First-principles data

Q: What does r2SCAN give for YSrBaSbO6 in F-43m, cubic?
A: The gap slope with pressure is 73.7 meV/GPa, the calculated gap slope with log volume is -10.7 eV, the calculated least direct gap slope with log volume is -10.7 eV and the hydrostatic bulk modulus is 146 GPa.

Q: What does r2SCAN give for magnesium tantalate (MgTa2O6) in Pmn21, orthorhombic?
A: The bulk over shear modulus is 1.58, the longitudinal sound speed is 5.94 km/s, the transverse sound speed is 3.48 km/s, the mean sound speed is 3.86 km/s, the Debye temperature is 505 K and the minimum lattice thermal conductivity is 1.4 W/(m K).

Q: What does r2SCAN give for CaScO(AsO4) in C2/c?
A: The gap slope with pressure is 15.1 meV/GPa, the calculated gap slope with log volume is -1.42 eV, the calculated least direct gap slope with log volume is -1.42 eV and the hydrostatic bulk modulus is 93.6 GPa.

Task: estimate the r2SCAN + SOC result for Zn2CaCs2O4 in C2/m, monoclinic.
Answer: valence spin splitting 0.00 meV, valence spin splitting coefficient α 0.00 eV Å, conduction spin splitting 0.00 meV and conduction spin splitting coefficient α 0.00 eV Å

Q: What does r2SCAN give for Zn7Ir3 in C2/m, monoclinic?
A: The mean Bader basin volume (Ir) is 19.1 Å³ and the mean Bader basin volume (Zn) is 11.3 Å³.

Q: What does r2SCAN give for Ga2Pt8Sb in C2/m, monoclinic?
A: The unscreened plasma energy of free electrons is 4.42 eV, the least unscreened plasma energy over polarisations is 4.09 eV, the plasmonic quality −ε1/ε2 at 633 nm is 0.21, the sunlight absorbed by an opaque piece is 38 %, the daylight through a 10 nm film is 24 % and the width of hyperbolic range is 0.00 eV.

Q: What does r2SCAN give for V4Ru5Zn in P4/mmm?
A: The permittivity at 633 nm (ε1) is 13 and the permittivity at 633 nm (ε2) is 42.

Q: What does r2SCAN give for YZr5In6 in Immm?
A: The log moment slope with log volume is 5.67 and the hydrostatic bulk modulus is 91.0 GPa.

Task: estimate the r2SCAN result for ZnMgEu in P-62m, hexagonal.
Answer: volume 25.3 Å³/atom

Task: estimate the r2SCAN+U shifted to the HSE06 gap result for Ni2KO4 in P-1, triclinic.
Answer: refractive index at long wavelengths 2.35, electronic permittivity 5.51, refractive index at 589 nm 2.59, birefringence at long wavelengths 0.515, birefringence at 589 nm 0.717 and onset of direct absorption at 1 per μm 2.32 eV

Task: estimate the r2SCAN result for Mg2Pt3Cu2 in Cmmm.
Answer: quadrupole coupling size (Cu) 9.79 MHz and highest NQR line (Cu) 4.90 MHz

Q: What does r2SCAN give for MnLaGe3 in Cmmm, orthorhombic?
A: The electrons per atom (filled shells, La 5d) is 2.2, the band centre from the Fermi level (filled shells, La 5d) is -2.71 eV, the electrons per atom (filled shells, La 4f) is 0.2, the band centre from the Fermi level (filled shells, La 4f) is -1.76 eV, the electrons per atom (filled shells, Mn 3d) is 5.7 and the band centre from the Fermi level (filled shells, Mn 3d) is -2.86 eV.